Calculated properties

Crystal, Symmetry, Functional, Result
C9H7FeO4, "P-1, #2", r²SCAN+rVV10, hole effective mass m_h* at 4° from [010] 7.4 mₑ
CdNpVO6, "C2/c, #15", DFT-r2SCAN, hole effective mass along a 27 mₑ
Li4MnCr3O8, C2/m, r²SCAN+U, "m*_h,b 6.2 mₑ; hole effective mass along a 8.0 mₑ"
AgAmBr6, "C2/m, #12", r²SCAN+rVV10, "effective hole mass 8° away from the [101] direction 1.3 mₑ; effective hole mass 11° away from the [10−1] direction 3.7 mₑ; m*_h,b 24 mₑ"
Rb2TiI4F2, C2/m, r²SCAN+rVV10, "m*_h,b 0.58 mₑ; effective hole mass 22° away from the [101] direction 1.2 mₑ"
Cu(H2PO2)2, P21/c, r²SCAN+rVV10, "m*_h,b 4.3 mₑ; m* of holes at 2° from the c-axis 5.9 mₑ; m_h* (2° from a*) 33 mₑ"
C10H4I2, "P21/c, #14", r²SCAN+rVV10, "m*_h,b 3.6 mₑ; m* of holes at 2° from the c-axis 5.2 mₑ; m_h* (2° from a*) 21 mₑ"
Ca4SiBr4, "C2/m, #12", r²SCAN+rVV10, "m*_h,b 0.27 mₑ; m_h* (10° from a*) 8.5 mₑ; m* of holes at 10° from the c-axis 13 mₑ"
TlBeMnS3, "Cmcm, #63", DFT-r2SCAN, "m_h* (∥ c) 0.70 mₑ; hole effective mass along a 1.7 mₑ; m*_h,b 13 mₑ"
HgRh(SO4)2, "P-1, #2", DFT-r2SCAN, hole effective mass m_h* at 26° from [010] 6.2 mₑ; effective hole mass 18° away from the [1−11] direction 8.8 mₑ; effective hole mass 20° away from the [11−1] direction 21 mₑ
Na3Au(S2O3)2·2H2O, "P21/c, #14", DFT-r2SCAN, hole effective mass along a 43 mₑ
EuSnI4, "P2/m, #10", r²SCAN+rVV10, "m*_h,b 9.3 mₑ"
Sr2SeAt2, "P-3m1, #164", r²SCAN+rVV10, effective hole mass parallel to the ab plane 1.2 mₑ; m_h* (∥ c) 1.4 mₑ
Rb2Tb2ZrS6, "C2/m, #12", r²SCAN+rVV10, "m*_h,b 0.55 mₑ; hole effective mass along a 0.60 mₑ; hole effective mass perpendicular to the ab plane 20 mₑ"
Yb(HF)(BF4)2F, "P21/m, #11", DFT-r2SCAN, "m*_h,b 20 mₑ"
Ba3SiO5, I4/mcm, DFT-r2SCAN, effective hole mass parallel to the ab plane 0.92 mₑ
BaPr2FeS5, I4/mcm, DFT-r2SCAN, effective hole mass parallel to the ab plane 4.0 mₑ; m_h* (∥ c) 3.3 mₑ
RbVS3, Cmc21, r²SCAN+rVV10, "hole effective mass along a 1.4 mₑ; m*_h,b 1.7 mₑ; m_h* (∥ c) 4.7 mₑ"
C11H15N3O6S, P21, r²SCAN+rVV10, "m*_h,b 6.5 mₑ; hole effective mass along a 6.8 mₑ"
C12H19NO3, P1, r²SCAN+rVV10, m_h* (5° from a) 16 mₑ
Na2Co(NO3)4, P21/c, r²SCAN+U, m_h* (2° from a) 24 mₑ
Rb2CuIrCl6, "P-3m1, #164", r²SCAN+rVV10, effective hole mass parallel to the ab plane 15 mₑ
NaAg2ScBr6, "R3, #146", r²SCAN+rVV10, effective hole mass parallel to the ab plane 2.5 mₑ; m_h* (∥ c) 1.5 mₑ
Fr2VCl5, "P4/mmm, #123", r²SCAN+U+rVV10, effective hole mass parallel to the ab plane 13 mₑ; m_h* (∥ c) 9.4 mₑ
Ba2NH, "R-3m, #166", DFT-r2SCAN, effective hole mass parallel to the ab plane 1.4 mₑ; m_h* (∥ c) 1.3 mₑ
Zn2GaO2N, "Cmc21, #36", DFT-r2SCAN, "m*_h,b 1.4 mₑ; m_h* (∥ c) 2.0 mₑ; hole effective mass along a 2.7 mₑ"
LiTlSn2Br6, "R3, #146", r²SCAN+rVV10, effective hole mass parallel to the ab plane 0.45 mₑ; m_h* (∥ c) 0.43 mₑ
KNaNbBr6, "P-31c, #163", r²SCAN+rVV10, effective hole mass parallel to the ab plane 4.0 mₑ; m_h* (∥ c) 4.8 mₑ
K2TlVSe4, "I-42m, #121", r²SCAN+rVV10, effective hole mass parallel to the ab plane 1.5 mₑ; m_h* (∥ c) 0.82 mₑ
Tl3La2US6, "C2/m, #12", r²SCAN+rVV10, "m*_h,b 7.2 mₑ; m_h* (2° from a*) 8.8 mₑ; m* of holes at 2° from the c-axis 27 mₑ"
CaFeO(AsO4), P212121, r²SCAN+U, "m_h* (∥ c) 5.5 mₑ; hole effective mass along a 5.9 mₑ; m*_h,b 9.3 mₑ"
C28H34, P-1, r²SCAN+rVV10, effective mass of holes in the [110] direction 1.8 mₑ; effective hole mass 5° away from the [1−10] direction 26 mₑ